DFT results

[transition-state theory on rev-vdW-DF2//r2SCAN+rVV10 (no better than guessing on published processes)] bare Cu(111) versus methylated amorphous SiO₂ (a model of SiOCH), with 2.8 Si-CH₃ and 1.4 OH per nm², initial uptake of AlCl3 after the inhibitor butanethiol (100 Pa; a layer with a one-molecule gap in each cell wherever it stays), precursor at 10 Pa (remark: this method missed its lab check on sticking probabilities; first steps on ideal surfaces, not a film's selectivity; one patch of a glass that a learned potential made; the limits are for a further step that takes 1 s or no time; the slab may have a lower form; this approach missed its lab check on selectivity; uptake on Cu(111) is rough): minimum log10 ratio of the uptake rate on Cu(111) to that on SiOCH at 150 °C = -7.5, minimum log10 ratio of the uptake rate on Cu(111) to that on SiOCH at 250 °C = -9.2, upper limit of the log10 uptake-rate ratio Cu(111)/SiOCH at 150 °C = -4.2, upper limit of the log10 uptake-rate ratio Cu(111)/SiOCH at 250 °C = -4.1